Q: What does rev-vdW-DF2 give for Sn2HfS5Se (space group Cm)?
A: The electron band mass is 1.00 m₀.

Q: What does DFT-r2SCAN give for Ga5AlB2N8 (space group P3m1) (at 12 GPa)?
A: The electron band mass is 0.35 m₀.

Task: estimate the DFT-PBEsol result for TaLaSrBaO6 (space group Cm) (ε_[001] = +3%, uniaxial).
Answer: electron band mass 0.85 m₀

Task: estimate the DFT-HSE06 result for LiYBaTe3 (space group P21/m).
Answer: electron band mass 0.39 m₀